First-principles data

AuBiOSe (Cmme); OFR2; formation enthalpy -0.66 eV per atom
YScCSe (P-6m2, no. 187); r2SCAN; formation enthalpy -1.41 eV per atom
Mg2ZnTe3 (P-3m1, no. 164); TM; formation enthalpy -0.59 eV per atom
Zr3Rh2In3 (P-62m, no. 189); MS2; formation enthalpy -0.66 eV per atom
MgLa2GeO6 (C2/m); MS1; formation enthalpy -3.00 eV per atom
In2Se (Cmcm, no. 63); r2SCAN; formation enthalpy -0.40 eV per atom
ordered Ge0.75Si0.25 (R3m, no. 160); PET-OMAD-S (machine-learned potential); formation enthalpy 0.01 eV per atom
SnZrGe2O7 (C2); HSE06; formation enthalpy -2.08 eV per atom
TiNbSiC (P-6m2); HSE06; formation enthalpy -0.80 eV per atom
Cd2Si3GeO10 (P-1); MACE-MPA-0 (machine-learned potential); formation enthalpy -2.27 eV per atom
Sr2Sn4Sb3As (Cm, no. 8); AM05; formation enthalpy -0.48 eV per atom
CoNiCu4 (P4/mmm); LDA (remark: doubtful: it includes the strain energy of another functional's geometry); formation enthalpy 0.10 eV per atom
BaCaZnS3 (Cmcm); PBEsol; formation enthalpy -1.73 eV per atom
NbRhCo2Ni2 (Imm2, no. 44); r²SCAN+rVV10; formation enthalpy -0.19 eV per atom
ZnTlAlSeTe3 (P1, no. 1); HSE06; formation enthalpy -0.50 eV per atom
Zr6PtIn (Pm-3, no. 200); PBEsol; formation enthalpy -0.43 eV per atom
Mg3BN3 (P4/mmm), started as Pmmm; PET-OMat-S (machine-learned potential); formation enthalpy -0.87 eV per atom
K2PdH6 (Fm-3m, no. 225); LDA; formation enthalpy -0.39 eV per atom
Be2Zn3S5 (R3m, no. 160); r2SCAN; formation enthalpy -1.04 eV per atom
YPd2Zn (Fm-3m, no. 225); HSE06; formation enthalpy -0.87 eV per atom
ordered In0.5Al0.5P (Pmmn, no. 59); LDA; formation enthalpy -0.19 eV per atom
CaLaAuCu (F-43m, no. 216); r²SCAN+D3(BJ) (remark: doubtful: it includes the strain energy of another functional's geometry); formation enthalpy -0.48 eV per atom
Nb2V2GeSi (P4mm, no. 99); HSE06; formation enthalpy -0.70 eV per atom
In2PbGeTe2 (Cm); r²SCAN+rVV10; formation enthalpy -0.20 eV per atom